Relaxed structures from a DFT study of these cases:
- tetrakis(ethylmethylamido)hafnium adsorbed on TiN(111), with a full layer of O in the places of the next N, and H on one O in three
- the reaction O-H* + Hf(NEtMe)4 → O-Hf(NEtMe)3* + HNEtMe (with further changes of bonds; Hf(NEtMe)4 = tetrakis(ethylmethylamido)hafnium) on TiN(111), with a full layer of O in the places of the next N, and H on one O in three

They can include metastable forms and reference structures, such as a clean host or a free molecule. Learned potentials proposed many of the starting structures, and made any amorphous part.

A slab (C12H39HfN67O42Ti84), relaxed in r2SCAN+rVV10 with the first 84 atoms held:
245
Lattice="13.6884 0 0 -6.8442 11.8545 0 0 0 32.5" pbc="T T F"
O 4.563 0 6
O 1.63 0.564 6
O 12.385 1.129 6
O 9.452 1.694 6
O 6.518 2.258 6
O 3.585 2.822 6
O 0.652 3.387 6
O -2.281 3.952 6
O 8.474 4.516 6
O 5.541 5.08 6
O 2.607 5.645 6
O -0.326 6.21 6
O -3.259 6.774 6
O 7.496 7.338 6
O 4.563 7.903 6
O 1.63 8.468 6
O -1.304 9.032 6
O -4.237 9.596 6
O 6.518 10.161 6
O 3.585 10.726 6
O 0.652 11.29 6
Ti 9.126 0 6.95
Ti 6.192 0.564 6.95
Ti 3.259 1.129 6.95
Ti 0.326 1.694 6.95
Ti 11.081 2.258 6.95
Ti 8.148 2.822 6.95
Ti 5.215 3.387 6.95
Ti 2.281 3.952 6.95
Ti -0.652 4.516 6.95
Ti 10.103 5.08 6.95
Ti 7.17 5.645 6.95
Ti 4.237 6.21 6.95
Ti 1.304 6.774 6.95
Ti -1.63 7.338 6.95
Ti -4.563 7.903 6.95
Ti 6.192 8.468 6.95
Ti 3.259 9.032 6.95
Ti 0.326 9.596 6.95
Ti -2.607 10.161 6.95
Ti -5.541 10.726 6.95
Ti 5.215 11.29 6.95
N 0 0 8.17
N 10.755 0.564 8.17
N 7.822 1.129 8.17
N 4.889 1.694 8.17
N 1.956 2.258 8.17
N -0.978 2.822 8.17
N 9.778 3.387 8.17
N 6.844 3.952 8.17
N 3.911 4.516 8.17
N 0.978 5.08 8.17
N -1.956 5.645 8.17
N 8.8 6.21 8.17
N 5.866 6.774 8.17
N 2.933 7.338 8.17
N 0 7.903 8.17
N -2.933 8.468 8.17
N 7.822 9.032 8.17
N 4.889 9.596 8.17
N 1.956 10.161 8.17
N -0.978 10.726 8.17
N -3.911 11.29 8.17
Ti 4.563 0 9.389
Ti 1.63 0.564 9.389
Ti 12.385 1.129 9.389
Ti 9.452 1.694 9.389
Ti 6.518 2.258 9.389
Ti 3.585 2.822 9.389
Ti 0.652 3.387 9.389
Ti -2.281 3.952 9.389
Ti 8.474 4.516 9.389
Ti 5.541 5.08 9.389
Ti 2.607 5.645 9.389
Ti -0.326 6.21 9.389
Ti -3.259 6.774 9.389
Ti 7.496 7.338 9.389
Ti 4.563 7.903 9.389
Ti 1.63 8.468 9.389
Ti -1.304 9.032 9.389
Ti -4.237 9.596 9.389
Ti 6.518 10.161 9.389
Ti 3.585 10.726 9.389
Ti 0.652 11.29 9.389
N 9.122 0.003 10.613
N 6.196 0.567 10.612
N 3.258 1.126 10.612
N 0.323 1.697 10.613
N 11.085 2.26 10.613
N 8.147 2.819 10.613
N 5.212 3.391 10.614
N 2.286 3.953 10.613
N -0.652 4.512 10.612
N 10.1 5.084 10.612
N 7.174 5.647 10.613
N 4.237 6.206 10.613
N 1.301 6.777 10.613
N -1.625 7.34 10.611
N 9.124 7.899 10.612
N 6.189 8.47 10.612
N 3.262 9.034 10.612
N 0.325 9.594 10.612
N -2.611 10.165 10.612
N -5.537 10.727 10.613
N 5.213 11.287 10.612
Ti -0.002 0.001 11.836
Ti 10.754 0.566 11.834
Ti 4.888 1.694 11.835
Ti 1.955 2.259 11.836
Ti 9.777 3.39 11.834
Ti 6.845 3.953 11.836
Ti 3.909 4.517 11.85
Ti 0.978 5.081 11.834
Ti -1.955 5.644 11.83
Ti 5.868 6.774 11.837
Ti 2.935 7.339 11.835
Ti 0.001 7.905 11.849
Ti -2.933 8.47 11.83
Ti 7.822 9.031 11.834
Ti 1.954 10.162 11.835
Ti -0.978 10.727 11.834
Ti -3.911 11.294 11.848
Ti 7.821 1.13 11.85
Ti -0.978 2.824 11.851
Ti 8.799 6.211 11.851
Ti 4.888 9.598 11.85
N 1.637 0.559 13.068
N 12.387 1.143 13.069
N 9.44 1.69 13.066
N 6.526 2.25 13.067
N 3.587 2.836 13.068
N 0.64 3.383 13.068
N -2.274 3.946 13.067
N 8.475 4.531 13.069
N 5.534 5.079 13.073
N 2.618 5.637 13.069
N -0.323 6.222 13.064
N -3.27 6.771 13.063
N 7.506 7.329 13.07
N 4.564 7.915 13.066
N 1.618 8.464 13.068
N -1.294 9.027 13.064
N -4.235 9.607 13.063
N 6.506 10.159 13.065
N 3.593 10.719 13.067
N 0.654 11.303 13.069
N -2.294 11.852 13.068
Ti 6.115 0.539 14.25
Ti 11.005 2.233 14.247
Ti 8.161 2.9 14.244
Ti 5.276 3.335 14.25
Ti -0.637 4.596 14.246
Ti 10.158 5.036 14.25
Ti 1.365 6.723 14.249
Ti -1.704 7.315 14.24
Ti 6.249 8.419 14.239
Ti 3.183 9.007 14.249
Ti -2.548 10.111 14.245
Ti -5.616 10.701 14.242
Ti 3.273 1.209 14.253
Ti 0.385 1.643 14.255
Ti 2.203 3.926 14.25
Ti 7.104 5.624 14.268
Ti 4.254 6.291 14.252
Ti -4.552 7.976 14.254
Ti 0.341 9.678 14.251
Ti 5.229 11.371 14.252
Ti 2.342 11.802 14.251
O 10.754 0.567 15.27
O 4.888 1.694 15.269
O 1.955 2.259 15.271
O 9.773 3.388 15.263
O 6.842 3.947 15.266
O 0.976 5.082 15.268
O -1.953 5.654 15.259
O 5.866 6.773 15.272
O 2.935 7.34 15.271
O -2.934 8.467 15.252
O 7.825 9.033 15.262
O 1.955 10.161 15.27
O -0.981 10.723 15.271
O 6.844 11.852 15.27
O 7.821 1.13 15.383
O -0.984 2.829 15.385
O 3.91 4.516 15.383
O 8.823 6.218 15.407
O -0.002 7.901 15.381
O 4.886 9.599 15.375
O -3.913 11.287 15.384
H 7.819 1.132 16.346
H -1.006 2.851 16.348
H 3.901 4.509 16.345
H -0.007 7.881 16.344
H 4.867 9.594 16.339
H -3.928 11.279 16.347
H 8.925 6.225 16.378
H 6.528 8.25 17.154
H 8.421 4.211 17.306
H -5.909 10.433 17.397
H -2.21 4.977 17.484
H 10.518 3.507 17.612
H -1.617 9.047 17.554
H 7.191 5.365 17.784
H -2.367 7.479 17.894
H -3.328 8.956 17.867
C 11.078 4.246 18.188
C 8.05 4.798 18.154
C 6.439 8.308 18.245
C -2.361 8.538 18.17
H 4.287 8.524 18.17
H 5.155 10.072 18.268
C -5.81 10.264 18.479
H 6.349 7.264 18.589
C 5.147 9.033 18.616
H -1.777 3.738 18.684
N 9.061 5.685 18.71
N 7.653 8.875 18.819
H -4.807 10.563 18.797
H 7.68 4.08 18.904
H 7.174 10.941 18.979
C 10.199 4.925 19.236
C -2.089 8.748 19.649
H 4.996 9.063 19.696
H -2.858 5.604 19.824
Hf 8.777 7.478 19.751
H -1.907 9.819 19.84
H 9.832 4.156 19.94
H -1.15 8.235 19.922
N -3.177 8.28 20.485
H 7.121 4.331 21.117
N 7.731 7.005 21.42
H 6.352 8.569 21.511
H 9.204 5.57 21.768
H 5.663 6.999 21.946
C -2.857 8.443 21.89
C 6.565 7.624 22.012
C 7.306 4.642 22.147
H -2.633 9.492 22.132
C 8.224 5.861 22.171
H -1.972 7.852 22.176
H -3.693 8.127 22.514
H 6.345 4.858 22.615
H 7.758 3.807 22.686
H 6.732 7.841 23.078
H 8.41 6.158 23.216

A slab (C9H30HfN66O42Ti84), relaxed in r2SCAN+rVV10 with the first 84 atoms held:
232
Lattice="13.6884 0 0 -6.8442 11.8545 0 0 0 32.5" pbc="T T F"
O 4.563 0 6
O 1.63 0.564 6
O 12.385 1.129 6
O 9.452 1.694 6
O 6.518 2.258 6
O 3.585 2.822 6
O 0.652 3.387 6
O -2.281 3.952 6
O 8.474 4.516 6
O 5.541 5.08 6
O 2.607 5.645 6
O -0.326 6.21 6
O -3.259 6.774 6
O 7.496 7.338 6
O 4.563 7.903 6
O 1.63 8.468 6
O -1.304 9.032 6
O -4.237 9.596 6
O 6.518 10.161 6
O 3.585 10.726 6
O 0.652 11.29 6
Ti 9.126 0 6.95
Ti 6.192 0.564 6.95
Ti 3.259 1.129 6.95
Ti 0.326 1.694 6.95
Ti 11.081 2.258 6.95
Ti 8.148 2.822 6.95
Ti 5.215 3.387 6.95
Ti 2.281 3.952 6.95
Ti -0.652 4.516 6.95
Ti 10.103 5.08 6.95
Ti 7.17 5.645 6.95
Ti 4.237 6.21 6.95
Ti 1.304 6.774 6.95
Ti -1.63 7.338 6.95
Ti -4.563 7.903 6.95
Ti 6.192 8.468 6.95
Ti 3.259 9.032 6.95
Ti 0.326 9.596 6.95
Ti -2.607 10.161 6.95
Ti -5.541 10.726 6.95
Ti 5.215 11.29 6.95
N 0 0 8.17
N 10.755 0.564 8.17
N 7.822 1.129 8.17
N 4.889 1.694 8.17
N 1.956 2.258 8.17
N -0.978 2.822 8.17
N 9.778 3.387 8.17
N 6.844 3.952 8.17
N 3.911 4.516 8.17
N 0.978 5.08 8.17
N -1.956 5.645 8.17
N 8.8 6.21 8.17
N 5.866 6.774 8.17
N 2.933 7.338 8.17
N 0 7.903 8.17
N -2.933 8.468 8.17
N 7.822 9.032 8.17
N 4.889 9.596 8.17
N 1.956 10.161 8.17
N -0.978 10.726 8.17
N -3.911 11.29 8.17
Ti 4.563 0 9.389
Ti 1.63 0.564 9.389
Ti 12.385 1.129 9.389
Ti 9.452 1.694 9.389
Ti 6.518 2.258 9.389
Ti 3.585 2.822 9.389
Ti 0.652 3.387 9.389
Ti -2.281 3.952 9.389
Ti 8.474 4.516 9.389
Ti 5.541 5.08 9.389
Ti 2.607 5.645 9.389
Ti -0.326 6.21 9.389
Ti -3.259 6.774 9.389
Ti 7.496 7.338 9.389
Ti 4.563 7.903 9.389
Ti 1.63 8.468 9.389
Ti -1.304 9.032 9.389
Ti -4.237 9.596 9.389
Ti 6.518 10.161 9.389
Ti 3.585 10.726 9.389
Ti 0.652 11.29 9.389
N 9.125 0.004 10.619
N 6.197 0.566 10.616
N 3.262 1.134 10.607
N 0.325 1.698 10.609
N 11.087 2.263 10.614
N 8.147 2.821 10.619
N 5.208 3.389 10.619
N 2.281 3.952 10.616
N -0.652 4.514 10.618
N 10.102 5.081 10.613
N 7.173 5.642 10.611
N 4.238 6.209 10.618
N 1.301 6.776 10.616
N -1.631 7.34 10.615
N 9.126 7.895 10.607
N 6.185 8.465 10.607
N 3.259 9.034 10.611
N 0.326 9.592 10.619
N -2.603 10.165 10.607
N -5.537 10.729 10.603
N 5.208 11.289 10.607
Ti 13.679 0.008 11.809
Ti 10.765 0.578 11.849
Ti 1.957 2.259 11.842
Ti 9.784 3.385 11.834
Ti 6.831 3.949 11.834
Ti 3.902 4.528 11.839
Ti 0.982 5.086 11.848
Ti -1.948 5.639 11.833
Ti 5.873 6.769 11.84
Ti 2.925 7.341 11.836
Ti -0.008 7.891 11.842
Ti -2.932 8.478 11.831
Ti 7.821 9.03 11.797
Ti 1.948 10.161 11.836
Ti -3.904 11.299 11.827
Ti 7.824 1.13 11.858
Ti 4.887 1.692 11.851
Ti -0.965 2.815 11.85
Ti 8.8 6.211 11.857
Ti 4.891 9.597 11.85
Ti -0.976 10.724 11.851
N 1.645 0.583 13.023
N -4.22 9.575 13.021
N 6.499 10.154 13.021
N 4.544 -0.001 13.066
N 12.39 1.131 13.074
N 9.44 1.691 13.073
N 6.528 2.25 13.075
N 3.585 2.822 13.081
N 0.636 3.382 13.072
N 11.402 3.956 13.08
N 8.475 4.531 13.069
N 5.545 5.078 13.08
N 2.624 5.63 13.076
N -0.324 6.229 13.073
N -3.268 6.768 13.061
N 7.491 7.342 13.063
N 4.561 7.915 13.061
N 1.63 8.472 13.081
N -1.301 9.035 13.075
N 3.593 10.718 13.064
N 0.656 11.306 13.078
Ti -5.545 10.706 14.046
Ti 0.369 1.645 14.223
Ti 11.009 2.238 14.247
Ti 8.164 2.905 14.249
Ti -0.643 4.603 14.247
Ti 4.261 6.286 14.243
Ti 1.372 6.725 14.247
Ti -1.71 7.329 14.239
Ti 6.116 0.537 14.255
Ti 3.271 1.141 14.299
Ti 5.274 3.338 14.251
Ti 2.203 3.906 14.26
Ti 10.101 5.087 14.334
Ti 7.159 5.648 14.321
Ti 9.104 7.901 14.259
Ti 6.208 8.45 14.256
Ti 3.261 9.031 14.318
Ti 0.34 9.677 14.255
Ti -2.587 10.165 14.259
Ti 5.204 11.308 14.256
Ti 2.349 11.805 14.257
O 10.776 0.566 15.276
O 4.88 1.692 15.278
O 1.952 2.239 15.271
O 9.785 3.392 15.273
O 6.838 3.957 15.272
O 0.977 5.079 15.271
O -1.961 5.653 15.276
O 8.8 6.227 15.27
O 5.876 6.79 15.28
O 2.94 7.346 15.276
O -2.95 8.481 15.272
O 4.903 9.601 15.26
O 1.959 10.157 15.276
O -0.991 10.716 15.279
O 7.823 1.131 15.388
O -0.972 2.821 15.388
O 3.908 4.516 15.387
O -0.002 7.901 15.386
O 7.843 9.132 15.388
O -4.037 11.253 15.411
O -6.739 11.777 15.43
H 7.821 1.144 16.349
H -0.996 2.854 16.35
H 3.918 4.52 16.349
H 0.025 7.878 16.348
H -3.57 9.026 16.719
H 5.667 9.788 16.723
Hf -5.543 10.793 16.828
H 0.995 1.93 17.26
H -2.675 6.869 17.434
H 4.154 8.04 17.477
N 6.136 9.946 17.639
H 8.638 7.583 17.706
H 6.644 7.936 17.694
N -3.925 9.327 17.65
H 12.273 0.069 17.766
H -2.644 10.993 17.821
H -1.851 9.445 18.117
C 1.127 1.646 18.304
C -4.268 8.041 18.313
C 6.064 8.624 18.31
C -2.772 10.01 18.275
H 4.251 10.713 18.265
C 5.31 10.979 18.297
N 1.425 0.227 18.411
C -3.108 7.063 18.418
C 4.653 8.072 18.448
H 1.94 2.273 18.689
H -3.48 6.11 18.799
H 4.708 7.05 18.828
H 0.216 1.902 18.871
H -2.327 7.411 19.095
H 4.043 8.651 19.142
H -4.684 8.261 19.301
H 6.551 8.708 19.288
H -2.943 10.124 19.346
H 5.625 11.105 19.333
H -5.157 10.564 19.814
C -5.305 11.652 19.795
H 3.606 0.423 20.043
H -6.254 11.839 20.327
C 2.66 0.473 20.585
H 2.436 1.523 20.772
H -4.058 11.84 21.554

A slab (C9H30HfN66O42Ti84), relaxed in r2SCAN+rVV10 with the first 84 atoms held:
232
Lattice="13.6884 0 0 -6.8442 11.8545 0 0 0 32.5" pbc="T T F"
O 4.563 0 6
O 1.63 0.564 6
O 12.385 1.129 6
O 9.452 1.694 6
O 6.518 2.258 6
O 3.585 2.822 6
O 0.652 3.387 6
O -2.281 3.952 6
O 8.474 4.516 6
O 5.541 5.08 6
O 2.607 5.645 6
O -0.326 6.21 6
O -3.259 6.774 6
O 7.496 7.338 6
O 4.563 7.903 6
O 1.63 8.468 6
O -1.304 9.032 6
O -4.237 9.596 6
O 6.518 10.161 6
O 3.585 10.726 6
O 0.652 11.29 6
Ti 9.126 0 6.95
Ti 6.192 0.564 6.95
Ti 3.259 1.129 6.95
Ti 0.326 1.694 6.95
Ti 11.081 2.258 6.95
Ti 8.148 2.822 6.95
Ti 5.215 3.387 6.95
Ti 2.281 3.952 6.95
Ti -0.652 4.516 6.95
Ti 10.103 5.08 6.95
Ti 7.17 5.645 6.95
Ti 4.237 6.21 6.95
Ti 1.304 6.774 6.95
Ti -1.63 7.338 6.95
Ti -4.563 7.903 6.95
Ti 6.192 8.468 6.95
Ti 3.259 9.032 6.95
Ti 0.326 9.596 6.95
Ti -2.607 10.161 6.95
Ti -5.541 10.726 6.95
Ti 5.215 11.29 6.95
N 0 0 8.17
N 10.755 0.564 8.17
N 7.822 1.129 8.17
N 4.889 1.694 8.17
N 1.956 2.258 8.17
N -0.978 2.822 8.17
N 9.778 3.387 8.17
N 6.844 3.952 8.17
N 3.911 4.516 8.17
N 0.978 5.08 8.17
N -1.956 5.645 8.17
N 8.8 6.21 8.17
N 5.866 6.774 8.17
N 2.933 7.338 8.17
N 0 7.903 8.17
N -2.933 8.468 8.17
N 7.822 9.032 8.17
N 4.889 9.596 8.17
N 1.956 10.161 8.17
N -0.978 10.726 8.17
N -3.911 11.29 8.17
Ti 4.563 0 9.389
Ti 1.63 0.564 9.389
Ti 12.385 1.129 9.389
Ti 9.452 1.694 9.389
Ti 6.518 2.258 9.389
Ti 3.585 2.822 9.389
Ti 0.652 3.387 9.389
Ti -2.281 3.952 9.389
Ti 8.474 4.516 9.389
Ti 5.541 5.08 9.389
Ti 2.607 5.645 9.389
Ti -0.326 6.21 9.389
Ti -3.259 6.774 9.389
Ti 7.496 7.338 9.389
Ti 4.563 7.903 9.389
Ti 1.63 8.468 9.389
Ti -1.304 9.032 9.389
Ti -4.237 9.596 9.389
Ti 6.518 10.161 9.389
Ti 3.585 10.726 9.389
Ti 0.652 11.29 9.389
N 9.125 0.004 10.619
N 6.197 0.566 10.616
N 3.263 1.134 10.607
N 0.325 1.698 10.61
N 11.087 2.263 10.614
N 8.147 2.821 10.619
N 5.208 3.389 10.619
N 2.281 3.951 10.616
N -0.652 4.513 10.617
N 10.102 5.081 10.613
N 7.172 5.642 10.611
N 4.238 6.209 10.617
N 1.302 6.777 10.616
N -1.631 7.34 10.615
N 9.126 7.895 10.607
N 6.185 8.465 10.607
N 3.259 9.034 10.611
N 0.326 9.592 10.619
N -2.603 10.165 10.607
N -5.537 10.729 10.603
N 5.208 11.289 10.607
Ti 13.678 0.007 11.81
Ti 10.766 0.578 11.85
Ti 1.958 2.259 11.842
Ti 9.784 3.384 11.834
Ti 6.831 3.948 11.835
Ti 3.902 4.529 11.838
Ti 0.982 5.086 11.847
Ti -1.949 5.638 11.833
Ti 5.872 6.768 11.84
Ti 2.924 7.341 11.836
Ti -0.009 7.892 11.842
Ti -2.932 8.478 11.83
Ti 7.821 9.029 11.797
Ti 1.948 10.161 11.837
Ti -3.904 11.299 11.827
Ti 7.824 1.13 11.858
Ti 4.887 1.692 11.851
Ti -0.966 2.815 11.85
Ti 8.8 6.211 11.857
Ti 4.891 9.597 11.851
Ti -0.976 10.724 11.851
N 1.645 0.582 13.022
N -4.22 9.574 13.021
N 6.499 10.154 13.022
N 4.545 -0.001 13.066
N 12.389 1.13 13.075
N 9.44 1.692 13.074
N 6.528 2.249 13.076
N 3.585 2.823 13.081
N 0.636 3.381 13.072
N 11.402 3.955 13.08
N 8.474 4.531 13.069
N 5.545 5.078 13.08
N 2.623 5.631 13.075
N -0.324 6.229 13.072
N -3.268 6.768 13.06
N 7.49 7.341 13.063
N 4.561 7.916 13.061
N 1.631 8.472 13.08
N -1.301 9.035 13.074
N 3.593 10.718 13.064
N 0.656 11.306 13.079
Ti -5.545 10.706 14.046
Ti 0.369 1.645 14.222
Ti 11.008 2.237 14.248
Ti 8.164 2.906 14.249
Ti -0.644 4.603 14.246
Ti 4.26 6.286 14.241
Ti 1.372 6.726 14.245
Ti -1.709 7.329 14.238
Ti 6.114 0.537 14.258
Ti 3.27 1.14 14.298
Ti 5.273 3.337 14.251
Ti 2.203 3.906 14.259
Ti 10.101 5.087 14.334
Ti 7.158 5.649 14.322
Ti 9.104 7.9 14.259
Ti 6.207 8.45 14.255
Ti 3.262 9.032 14.319
Ti 0.34 9.677 14.254
Ti -2.587 10.165 14.257
Ti 5.205 11.307 14.258
Ti 2.349 11.805 14.258
O 10.776 0.566 15.277
O 4.877 1.692 15.281
O 1.952 2.24 15.27
O 9.785 3.393 15.274
O 6.838 3.957 15.273
O 0.977 5.08 15.269
O -1.961 5.653 15.276
O 8.8 6.227 15.269
O 5.876 6.789 15.28
O 2.94 7.346 15.276
O -2.951 8.479 15.269
O 4.904 9.601 15.262
O 1.959 10.157 15.276
O -0.991 10.715 15.28
O 7.823 1.131 15.389
O -0.971 2.821 15.389
O 3.908 4.518 15.387
O -0.002 7.9 15.386
O 7.845 9.13 15.387
O -4.037 11.252 15.412
O -6.739 11.775 15.433
H 3.919 4.533 16.348
H 0.028 7.875 16.347
H 7.822 1.143 16.35
H -0.988 2.854 16.35
H -3.566 9.021 16.715
H 5.666 9.784 16.732
Hf -5.543 10.786 16.828
H 1.024 1.923 17.257
H -2.633 6.891 17.443
H 4.181 8.002 17.468
H 6.677 7.922 17.639
N -3.915 9.328 17.647
N 6.145 9.926 17.644
H 8.67 7.571 17.735
H 12.264 0.036 17.83
H -2.65 11.011 17.786
H -1.836 9.476 18.088
C 1.173 1.643 18.3
C -4.235 8.046 18.327
C 6.099 8.586 18.283
C -2.762 10.031 18.251
H 4.264 10.654 18.324
C 5.32 10.933 18.341
N 1.435 0.217 18.414
C -3.062 7.083 18.429
C 4.699 8.01 18.43
H 2.015 2.247 18.658
H -3.418 6.126 18.816
H 4.777 6.977 18.774
H 0.284 1.929 18.887
H -2.282 7.444 19.101
H 4.094 8.556 19.155
H -4.644 8.272 19.317
H 6.6 8.65 19.254
H -2.923 10.154 19.322
H 5.653 11.04 19.373
H -5.147 10.561 19.823
C -5.293 11.649 19.799
H 3.616 0.434 20.034
H -6.24 11.842 20.333
C 2.675 0.473 20.584
H 2.444 1.521 20.778
H -4.032 11.837 21.55

A slab (C9H30HfN66O42Ti84), relaxed in r2SCAN+rVV10 with the first 84 atoms held:
232
Lattice="13.6884 0 0 -6.8442 11.8545 0 0 0 32.5" pbc="T T F"
O 4.563 0 6
O 1.63 0.564 6
O 12.385 1.129 6
O 9.452 1.694 6
O 6.518 2.258 6
O 3.585 2.822 6
O 0.652 3.387 6
O -2.281 3.952 6
O 8.474 4.516 6
O 5.541 5.08 6
O 2.607 5.645 6
O -0.326 6.21 6
O -3.259 6.774 6
O 7.496 7.338 6
O 4.563 7.903 6
O 1.63 8.468 6
O -1.304 9.032 6
O -4.237 9.596 6
O 6.518 10.161 6
O 3.585 10.726 6
O 0.652 11.29 6
Ti 9.126 0 6.95
Ti 6.192 0.564 6.95
Ti 3.259 1.129 6.95
Ti 0.326 1.694 6.95
Ti 11.081 2.258 6.95
Ti 8.148 2.822 6.95
Ti 5.215 3.387 6.95
Ti 2.281 3.952 6.95
Ti -0.652 4.516 6.95
Ti 10.103 5.08 6.95
Ti 7.17 5.645 6.95
Ti 4.237 6.21 6.95
Ti 1.304 6.774 6.95
Ti -1.63 7.338 6.95
Ti -4.563 7.903 6.95
Ti 6.192 8.468 6.95
Ti 3.259 9.032 6.95
Ti 0.326 9.596 6.95
Ti -2.607 10.161 6.95
Ti -5.541 10.726 6.95
Ti 5.215 11.29 6.95
N 0 0 8.169
N 10.755 0.564 8.169
N 7.822 1.129 8.169
N 4.889 1.694 8.169
N 1.956 2.258 8.169
N -0.978 2.822 8.169
N 9.778 3.387 8.169
N 6.844 3.952 8.169
N 3.911 4.516 8.169
N 0.978 5.08 8.169
N -1.956 5.645 8.169
N 8.8 6.21 8.169
N 5.866 6.774 8.169
N 2.933 7.338 8.169
N 0 7.903 8.169
N -2.933 8.468 8.169
N 7.822 9.032 8.169
N 4.889 9.596 8.169
N 1.956 10.161 8.169
N -0.978 10.726 8.169
N -3.911 11.29 8.169
Ti 4.563 0 9.389
Ti 1.63 0.564 9.389
Ti 12.385 1.129 9.389
Ti 9.452 1.694 9.389
Ti 6.518 2.258 9.389
Ti 3.585 2.822 9.389
Ti 0.652 3.387 9.389
Ti -2.281 3.952 9.389
Ti 8.474 4.516 9.389
Ti 5.541 5.08 9.389
Ti 2.607 5.645 9.389
Ti -0.326 6.21 9.389
Ti -3.259 6.774 9.389
Ti 7.496 7.338 9.389
Ti 4.563 7.903 9.389
Ti 1.63 8.468 9.389
Ti -1.304 9.032 9.389
Ti -4.237 9.596 9.389
Ti 6.518 10.161 9.389
Ti 3.585 10.726 9.389
Ti 0.652 11.29 9.389
N 9.121 0.002 10.606
N 6.192 0.565 10.61
N 3.262 1.122 10.617
N 0.326 1.696 10.611
N 11.084 2.26 10.607
N 8.145 2.821 10.607
N 5.213 3.391 10.615
N 2.283 3.952 10.615
N -0.653 4.515 10.611
N 10.1 5.086 10.614
N 7.175 5.648 10.613
N 4.236 6.205 10.612
N 1.299 6.778 10.613
N -1.628 7.339 10.617
N -4.563 7.902 10.614
N 6.191 8.471 10.613
N 3.263 9.032 10.611
N 0.325 9.596 10.612
N -2.607 10.163 10.615
N -5.539 10.728 10.615
N 5.216 11.285 10.612
Ti 0.001 0 11.838
Ti 10.755 0.56 11.813
Ti 7.818 1.131 11.835
Ti 4.891 1.693 11.844
Ti 1.966 2.25 11.83
Ti 9.772 3.392 11.816
Ti 6.854 3.954 11.843
Ti 0.977 5.088 11.831
Ti -1.956 5.648 11.839
Ti 5.864 6.78 11.833
Ti 2.932 7.334 11.834
Ti -0.004 7.913 11.842
Ti -2.931 8.477 11.84
Ti 7.826 9.029 11.837
Ti 1.962 10.162 11.837
Ti -0.979 10.73 11.843
Ti -3.92 11.279 11.84
Ti -0.983 2.823 11.855
Ti 3.908 4.515 11.851
Ti 8.804 6.214 11.859
Ti 4.891 9.601 11.853
N 12.395 1.129 13.043
N 9.452 1.696 13.04
N -2.271 3.96 13.048
N 4.57 0.005 13.083
N 1.633 0.567 13.076
N 6.522 2.243 13.057
N 3.589 2.835 13.07
N 0.644 3.386 13.06
N 8.479 4.524 13.064
N 5.526 5.08 13.065
N 2.617 5.636 13.069
N -0.33 6.205 13.079
N -3.273 6.762 13.08
N 7.503 7.334 13.07
N 4.564 7.918 13.068
N 1.615 8.457 13.059
N -1.297 9.016 13.073
N -4.234 9.62 13.075
N 6.497 10.165 13.078
N 3.595 10.723 13.059
N 0.642 11.303 13.05
Ti 11.091 2.263 14.192
Ti 8.127 2.863 14.22
Ti 5.275 3.338 14.248
Ti 2.208 3.923 14.248
Ti 7.093 5.622 14.243
Ti 1.358 6.718 14.245
Ti -4.549 7.994 14.25
Ti 3.179 9.007 14.239
Ti 0.338 9.668 14.237
Ti 2.288 11.811 14.201
Ti 6.2 0.571 14.31
Ti 3.28 1.206 14.251
Ti 0.337 1.689 14.294
Ti -0.65 4.523 14.32
Ti 10.146 4.995 14.254
Ti 4.25 6.291 14.253
Ti -1.713 7.297 14.26
Ti 6.253 8.418 14.254
Ti -2.538 10.118 14.254
Ti -5.626 10.715 14.252
Ti 5.196 11.386 14.252
O 1.963 10.166 15.242
O 13.67 0.012 15.271
O 4.896 1.694 15.27
O 1.954 2.251 15.268
O -0.984 2.817 15.261
O 6.852 3.958 15.252
O 0.973 5.081 15.268
O -1.962 5.626 15.28
O 5.867 6.774 15.272
O 2.928 7.344 15.267
O -2.932 8.47 15.27
O 7.816 9.04 15.273
O -0.966 10.73 15.27
O 10.678 0.629 15.37
O 7.932 1.153 15.413
O 9.777 3.288 15.382
O 3.914 4.513 15.385
O 8.797 6.222 15.359
O 0.003 7.905 15.381
O 4.876 9.604 15.385
O -3.91 11.293 15.388
H 3.933 4.492 16.348
H 8.756 6.218 16.321
H 0.04 7.926 16.343
H 4.852 9.574 16.347
H -3.9 11.297 16.35
Hf 9.344 1.647 16.916
H 11.99 2.388 16.857
H 0.55 11.02 17.07
H 12.098 0.109 17.363
H 0.514 1.57 17.426
H 5.705 2.615 17.422
H 9.507 4.717 17.366
H 7.778 5.056 17.601
H 2.223 9.253 17.558
N 11.526 2.074 17.725
N 8.394 3.079 18.045
C 8.643 4.503 17.998
C 12.279 0.855 18.137
H 5.853 4.251 18.08
C 0.985 10.959 18.066
N 8.846 0.139 18.206
C 0.09 1.066 18.296
C 5.899 3.189 18.33
H 11.24 4.081 18.276
H 0.646 8.835 18.256
C 1.485 9.538 18.31
H 0.574 0.091 18.378
C 11.69 3.181 18.687
H 0.171 11.171 18.782
C 7.256 2.802 18.922
H -0.944 3.387 18.879
H 8.852 4.903 19.002
H 11.843 0.489 19.068
H 7.237 1.735 19.143
H 5.106 2.979 19.054
H 0.339 1.636 19.192
H 1.923 9.421 19.303
C 9.293 0.25 19.585
H 11.193 2.937 19.627
H 9.807 1.201 19.754
H 7.398 3.331 19.88
H 3.132 11.299 19.882
H 8.439 0.223 20.278
